Q: What does r2SCAN give for Pb₄ZnS₃Se₂ [I4mm]?
A: The cell volume per atom is 26 A^3/atom.